Computed values

| compound | symmetry | case | functional | remark | result |
|---|---|---|---|---|---|
| vanadium palladium silver sulfide V2PdAgS4 | #164 | (11-20) facet, 4.7 Å thick film | PBEsol | - | density of states within about 0.2 eV of the Fermi energy 0.803 states/eV per atom |
| Ba3Au4Cu2 | C2/m | - | PBEsol | - | density of states within about 0.2 eV of the Fermi energy 0.400 states/eV per atom |
| lanthanum indium germanide La3In2Ge | - | thin film exposing the (10-10) face, slab thickness of about 9 Å, indexed in the ordered cell, In atoms nearest the surface replaced with Al | AM05 | - | density of states within about 0.2 eV of the Fermi energy 0.861 states/eV per atom |
| PdPtSe3Te | #7 | (010) facet, 6.0 Å thick film | HSE06 | - | density of states within about 0.2 eV of the Fermi energy 0.242 states/eV per atom |
| Co2NiAgAl4 intermetallic | #65 | (100) facet, 9.1 Å thick film | PBEsol | - | density of states within about 0.2 eV of the Fermi energy 0.514 states/eV per atom |
| tantalum niobium germanide TaNb2Ge2 | #127 | (100) facet, 6.8 Å thick film | PBEsol | - | density of states within about 0.2 eV of the Fermi energy 0.971 states/eV per atom |
| HfNi2Cu intermetallic | #139 | - | AM05 | - | density of states within about 0.2 eV of the Fermi energy 0.398 states/eV per atom; mean Fermi velocity ⟨vF⟩ 4.622 10⁵ m/s |
| NbWMoSe6 | Cm | - | OFR2 | - | density of states within about 0.2 eV of the Fermi energy 0.413 states/eV per atom |
| YZn2Ge2 | Cmcm | (001) surface, 4.0 Å film | mBEEF | doubtful | density of states within about 0.2 eV of the Fermi energy 0.336 states/eV per atom |
| MgRhNiIn | F-43m | (110) surface, 6.6 Å film | PBEsol | - | density of states within about 0.2 eV of the Fermi energy 0.445 states/eV per atom |
| CaNbB4 | P6/mmm | (11-20) surface, 6.2 Å film | HSE06 | - | density of states within about 0.2 eV of the Fermi energy 0.324 states/eV per atom |
| AsIn5N2Sb2 | #8 | - | r2SCAN | - | density of states within about 0.2 eV of the Fermi energy 0.112 states/eV per atom |
| PdCu2 | I4/mmm | (001) surface, 8.9 Å film | PBEsol | - | density of states within about 0.2 eV of the Fermi energy 0.344 states/eV per atom |
| Tc2P3 | C2/m | - | HSE06 | - | density of states within about 0.2 eV of the Fermi energy 0.179 states/eV per atom |
| MnFe3PtNi3 intermetallic | #44 | (010) facet, 9.0 Å thick film | PBEsol | - | density of states within about 0.2 eV of the Fermi energy 1.054 states/eV per atom; spin polarization ratio near the Fermi energy -33.34 %; maximum spin magnetic moment on a single atom 3.825 μ_B |
| strontium nickel germanide SrNi2Ge | #166 | (10-10) facet, 9.4 Å thick film | HSE06 | doubtful | density of states within about 0.2 eV of the Fermi energy 0.328 states/eV per atom |